Calculated properties

OFR2 run on C1 Hf1 Nb1 S1 in P-6m2, No. 187 finished: D(E) averaged from about 0.4 eV below to about 0.4 eV above E_F = 0.349 states/eV per atom
HSE06 run on Hf4 Ir4 Mo3 W1 Zr4 in P-43m, No. 215 finished: D(E) averaged from about 0.4 eV below to about 0.4 eV above E_F = 0.642 states/eV per atom, formation energy referenced to the F-43m phases of HfZrMoIr and HfZrWIr = -0.592 meV per atom
rVV10 run on Mn1 N2 W1 in P63/mmc, No. 194 finished: D(E) averaged from about 0.4 eV below to about 0.4 eV above E_F = 0.450 states/eV per atom, spin polarization ratio near the Fermi energy = -5.09 %, largest atomic spin magnetic moment = 2.276 μ_B
r²SCAN run on Ag11 Sr3 in C2/m, No. 12 finished: D(E) averaged from about 0.4 eV below to about 0.4 eV above E_F = 0.320 states/eV per atom
r²SCAN run on Mo1 Pt5 V4 in P4/mmm, No. 123 finished: D(E) averaged from about 0.4 eV below to about 0.4 eV above E_F = 0.743 states/eV per atom
LDA run on P1 Sb1 Ti2 in P63/mmc, No. 194 finished: D(E) averaged from about 0.4 eV below to about 0.4 eV above E_F = 0.484 states/eV per atom
PBEsol run on Ag2 Ca3 Pd7 in C2/m, No. 12 (remark: doubtful: it relaxed to a cell whose proportions differ from the given one's by over 8%) finished: D(E) averaged from about 0.4 eV below to about 0.4 eV above E_F = 0.478 states/eV per atom
LDA run on Au1 In4 Ni1 in P4/mmm, No. 123, neutral In antisite on the Au site (In(Au)), 24-atom supercell finished: D(E) averaged from about 0.4 eV below to about 0.4 eV above E_F = 0.381 states/eV per atom
HSE06 run on Ga1 Hf1 Rh4 Zn2 in P4/mmm, No. 123, neutral Hf vacancy (V(Hf)), 32-atom supercell finished: D(E) averaged from about 0.4 eV below to about 0.4 eV above E_F = 0.289 states/eV per atom
HSE06 run on Al3 Cu2 Sr1 in Cmcm, No. 63, neutral Al vacancy (V(Al)) (7-fold site), 24-atom supercell finished: D(E) averaged from about 0.4 eV below to about 0.4 eV above E_F = 0.255 states/eV per atom
r2SCAN+rVV10 run on Al12 Ga1 Zn3 in P4/mmm, No. 123, neutral Zn vacancy (V(Zn)) (site 1 of 2), 32-atom supercell finished: D(E) averaged from about 0.4 eV below to about 0.4 eV above E_F = 0.370 states/eV per atom
PBEsol run on Au1 Pd2 Pt9 in P4/mmm, No. 123, neutral Pt vacancy (V(Pt)) (site 2 of 4), 24-atom supercell finished: D(E) averaged from about 0.4 eV below to about 0.4 eV above E_F = 1.379 states/eV per atom
HSE06 run on Ca1 Cd1 Pd1 in Pnma, No. 62, neutral Ca vacancy (V(Ca)), 24-atom supercell finished: D(E) averaged from about 0.4 eV below to about 0.4 eV above E_F = 0.343 states/eV per atom
PBEsol run on HfZr3Sb2As2 in P3m1, neutral Sb interstitial, 32-atom cell finished: D(E) averaged from about 0.4 eV below to about 0.4 eV above E_F = 0.389 states/eV per atom
HSE06 run on Y6SiTe3S2 in C2/m finished: D(E) averaged from about 0.4 eV below to about 0.4 eV above E_F = 0.316 states/eV per atom
LDA run on Ga5 In1 N5 Sb1 in P3m1, No. 156, As replacing N (As(N)) (site 3 of 5), substituted fraction x = 1/15 finished: D(E) averaged from about 0.4 eV below to about 0.4 eV above E_F = 0.127 states/eV per atom